First-principles data

Crystal & Space group & Case & Theory & Remark & Result \\
\hline
reaction Ru(cod)(CO)3* → Ru(CO)3* + cod* on Ru(0001) precovered with 10.1 H per nm² & - & 1.59 nm² cell, cod: 1,5-cyclooctadiene & rev-vdW-DF2 & this method missed its lab check on clean surfaces' barriers; the search may have missed a lower arrangement of the layer; only an estimate, as no saddle converged & energy of the transition state relative to the gas-phase reactant -0.85 eV; energy of the transition state less that on the clean surface, both relative to the gas 1.06 eV \\
α-cristobalite SiO2(101) with 4.9 single silanols per nm² & - & band of the wag of CH2 bonded to C and O (the lower in wavenumber of 2 such; one mode per cell) at the reacting site after the step O-HfCl3* + glycol → O-HfCl2(OCH2CH2OH)* + HCl (earlier: HfCl4 binds at O-H and loses Cl as HCl), 1.6 nm² cell & r2SCAN+rVV10 & not checked against measurements; the product may have lower forms & infrared intensity (per cell, field normal to the surface) 1.1 km/mol \\
Si$_{0.75}$Ge$_{0.25}$(001) channel strained to Si with HfO$_{2}$/SiO$_{2}$ as gate dielectric & - & Ge atom (bonded to 3 Si at 2.38 to 2.44 Å; 2.1 Å from the defect's centre; 3.1 Å into the Si0.75Ge0.25 from the Si0.75Ge0.25/SiO2 interface at the channel's upper face) at a Si vacancy (charge -2; 1.7 Å into the Si0.75Ge0.25 from the Si0.75Ge0.25/SiO2 interface at the channel's upper face) in a stack & HSE06 ΔSCF & atoms' shifts narrowly missed their lab check; one small model of the interface; the alloy is an ordered stand-in; atoms move off their sites & core-level Ge 2p binding-energy shift (relative to the mean line inside the Si0.75Ge0.25 without the defect) -1.42 eV \\
W & Im$\bar{3}$m & [$\bar{1}$11] step on the (211) surface, unreconstructed, one layer high, from the vicinal (312) surface with terraces 6.7 Å wide & r2SCAN+rVV10 on rescaled PBEsol geometries & such dipoles came out smaller than the few measured ones & step dipole moment per period (positive if it lowers the work function) -0.045 D \\